Task: estimate the LAK with a full core hole on r²SCAN geometries result for an O atom (neighbours Zn at 1.97 Å (which has 4 O), Zn at 2.02 Å (5 O), In at 2.13 Å (6 O), In at 2.17 Å (6 O)) in amorphous ternary oxide containing indium and zinc in a mole ratio of 2 to 1 (defect-free, quenched sample 5, 1 eV broadening, energy scale calibrated to ZnO's measured peak) (remark: not checked against measurements; a learned potential made the glass).
Answer: O K-edge absorption cross section at the 1st of 3 peaks 0.98 Mb, maximum cross-section σ_max of O K-edge absorption peak 2 of 3 0.88 Mb and O K-edge XAS peak height (absolute cross section, 3rd of 3 peaks) 0.47 Mb

Q: What does LAK with a full core hole on r²SCAN geometries give for an O atom (neighbours Ga at 1.83 Å (which has 4 O), Ga at 1.92 Å (4 O), Ga at 2.15 Å (5 O)) in a-InGaZnO (In:Ga:Zn = 1:4:1) (defect-free, quenched sample 2, 1 eV broadening, energy scale calibrated to ZnO's measured peak) (remark: not checked against measurements; a learned potential made the glass)?
A: The O K-edge absorption cross section at the 1st of 2 peaks is 1.05 Mb and the maximum cross-section σ_max of O K-edge absorption peak 2 of 2 is 0.61 Mb.

Q: What does r²SCAN with half a core hole give for an O atom (neighbours Zn at 1.91 Å (which has 4 O), Zn at 1.92 Å (4 O), In at 2.07 Å (5 O)) in amorphous In-Ga-Zn oxide (In:Ga:Zn = 3:1:2) (defect-free, quenched sample 5, 1 eV broadening, energy scale calibrated to ZnO's measured peak) (remark: not checked against measurements; a learned potential made the glass)?
A: The peak photoabsorption cross section in the single-peaked O K-edge spectrum is 1.33 Mb.

Task: estimate the r²SCAN with half a core hole result for an O atom (neighbours Ga at 1.89 Å (which has 3 O), Zn at 1.93 Å (4 O), In at 2.11 Å (5 O); 3.18 Å from the defect) at an O vacancy (charge 0; the missing O was bonded to 2 In, 1 Ga and 1 Zn; nearest metals Zn at 1.7 Å, Ga at 1.7 Å, In at 2.6 Å, In at 3.0 Å and In at 3.7 Å) in a-InGaZnO (In:Ga:Zn = 3:2:1) (1 eV broadening, energy scale calibrated to ZnO's measured peak) (remark: not checked against measurements; a learned potential made the glass).
Answer: O K-edge absorption cross section at the 1st of 4 peaks 0.78 Mb, maximum cross-section σ_max of O K-edge absorption peak 2 of 4 0.72 Mb, O K-edge XAS peak height (absolute cross section, 3rd of 4 peaks) 0.87 Mb and cross section at the 4th of 4 maxima in the O K-edge XANES 0.52 Mb

Q: What does LAK with a full core hole on r²SCAN geometries give for an O atom (neighbours In at 2.09 Å (which has 4 O), In at 2.14 Å (5 O), In at 2.19 Å (5 O), In at 2.29 Å (6 O); 2.28 Å from the defect) at an O vacancy (charge +2; the missing O was bonded to 4 In; nearest metals In at 2.2 Å, In at 2.4 Å, In at 2.5 Å, In at 2.7 Å and In at 3.6 Å) in a-InGaZnO (In:Ga:Zn = 4:1:1) (1 eV broadening, energy scale calibrated to ZnO's measured peak) (remark: not checked against measurements; a learned potential made the glass)?
A: The O K-edge absorption cross section at the 1st of 3 peaks is 1.19 Mb, the maximum cross-section σ_max of O K-edge absorption peak 2 of 3 is 0.56 Mb and the O K-edge XAS peak height (absolute cross section, 3rd of 3 peaks) is 0.57 Mb.

Q: What does LAK with a full core hole on r²SCAN geometries give for an O atom (of a hydroxyl; neighbours In at 2.09 Å (which has 7 O), In at 2.19 Å (6 O), In at 2.36 Å (6 O); H at 1.006 Å; 1.01 Å from the defect) at interstitial H (charge +1; as a hydroxyl; nearest metals In at 2.3 Å, In at 2.5 Å, In at 2.8 Å, In at 2.8 Å and In at 2.8 Å) in amorphous ternary oxide containing indium and gallium in a mole ratio of 2 to 1 (1 eV broadening, energy scale calibrated to ZnO's measured peak) (remark: not checked against measurements; a learned potential made the glass)?
A: The O K-edge absorption cross section at the 1st of 3 peaks is 0.64 Mb, the maximum cross-section σ_max of O K-edge absorption peak 2 of 3 is 1.29 Mb and the O K-edge XAS peak height (absolute cross section, 3rd of 3 peaks) is 1.23 Mb.

Task: estimate the r²SCAN with a full core hole result for an O atom (neighbours In at 2.05 Å (which has 5 O), In at 2.21 Å (6 O), In at 2.21 Å (5 O)) in amorphous ternary oxide containing indium and zinc in a mole ratio of 5 to 1 (defect-free, quenched sample 7, 1 eV broadening, energy scale calibrated to ZnO's measured peak) (remark: not checked against measurements; a learned potential made the glass).
Answer: O K-edge absorption cross section at the 1st of 4 peaks 1.04 Mb, maximum cross-section σ_max of O K-edge absorption peak 2 of 4 0.74 Mb, O K-edge XAS peak height (absolute cross section, 3rd of 4 peaks) 0.59 Mb and cross section at the 4th of 4 maxima in the O K-edge XANES 0.60 Mb

Task: estimate the r²SCAN with a full core hole result for an O atom (neighbours Zn at 1.97 Å (which has 4 O), Zn at 1.98 Å (5 O), In at 2.10 Å (6 O), In at 2.27 Å (5 O)) in a-InGaZnO (In:Ga:Zn = 1:1:4) (defect-free, quenched sample 6, 1 eV broadening, energy scale calibrated to ZnO's measured peak) (remark: not checked against measurements; a learned potential made the glass).
Answer: O K-edge absorption cross section at the 1st of 2 peaks 0.68 Mb and maximum cross-section σ_max of O K-edge absorption peak 2 of 2 1.12 Mb